[ωB97M-V/C-PCM//B3LYP-D4] the aqueous oxidation of the Ga-P bond of Ga(OH)2(H2O)-PH2 (a cluster model of GaP) by H2O2, 3 further explicit waters, etchant at 1 mol/L, multistep oxidation (remark: this method missed its lab check; in ωB97M-V/SMD it lies below a neighboring minimum, so is no barrier from that side; includes the metal's uptake of water; the metal may hold too few waters): free energy at 25 °C of the third activated complex (cleavage of the Ga-P bond) with the separated reactants taken as zero = -326.6 kJ mol⁻¹